DFT results

1. hydroxylated monoclinic HfO2(001), with 7.6 bridging OH per nm², surface O atom (bonded to 2 Hf, and to Al of the adsorbate; 0.2 Å below the adsorbate-free surface's top heavy atom) beside the adsorbed product of the step O-H* + AlMe2Cl → O-AlMeCl* + CH4, coverage 0.95 per nm²: HSE06 ΔSCF on r²SCAN+rVV10 geometries (remark: its lab check passed, but had no case like this; the product may have lower forms) BE(O 1s) relative to E_vac of the surface prior to adsorption (single-line experimental calibration) 535.71 eV, O 1s binding energy shift relative to the substrate peak 0.40 eV
2. α-quartz SiO2(10-10) bearing 7.6 vicinal Si-OH per nm², surface O atom (bonded to H and Si, and to Al of the adsorbate; donating an H bond to O; 0.1 Å below the adsorbate-free surface's top heavy atom) beside intact adsorbed AlCl3, adsorbed at a surface density of 0.76 × 10¹⁴ per cm²: PBEsol ΔSCF on r²SCAN+rVV10 geometries (remark: its lab check passed, but had no case like this) BE(O 1s) relative to E_vac of the surface prior to adsorption (single-line experimental calibration) 539.33 eV, O 1s binding energy shift relative to the substrate peak 1.26 eV
3. Si(100)-(2×1) with every dimer capped by one OH and one H, the OH groups aligned on one side of the row, O atom (in C3HCoNO4; bonded to C; accepting an H bond from O; one of 3 alike) of reacted Co(CO)3(NO) (turned into C3HCoNO4 (with H from the slab, on Si)), adsorbed at a surface density of 0.85 × 10¹⁴ per cm²: r²SCAN ΔSCF on r²SCAN+rVV10 geometries (remark: its lab check passed, but had no case like this; the surface is metastable, as it has a lower form; other products may be lower) BE(O 1s) relative to E_vac of the surface prior to adsorption (single-line experimental calibration) 537.42 eV
4. surface-hydroxylated (0001) α-Al2O3 (areal density of bridging OH = 15.3 nm⁻²), surface O atom (bonded to H and 2 Al, and to Al of the adsorbate; donating 2 H bonds to O; level with the adsorbate-free surface's top heavy atom; one of 2 alike) beside the adsorbed product of the step O-AlMeCl* + O3 → O-AlCl(OOOMe)* (earlier: AlMe2Cl monomer binds at O-H and loses Me as CH4), adsorbed at a surface density of 0.73 × 10¹⁴ per cm²: PBEsol ΔSCF on r²SCAN+rVV10 geometries (remark: its lab check passed, but had no case like this; the product may have lower forms) BE(O 1s) relative to E_vac of the surface prior to adsorption (single-line experimental calibration) 536.44 eV, O 1s binding energy shift relative to the substrate peak 2.10 eV